DFT results

Task: estimate the DFT-r2SCAN result for a sheet of Mo2Te3S (in-plane εxx = εyy = +2.4%) (remark: doubtful).
Answer: valence band maximum below the vacuum level 4.87 eV

Task: estimate the PBE+D3(BJ) result for CdGeAs4P2 (space group P-6m2) (P = 6 GPa).
Answer: V/N 17.5 A^3/atom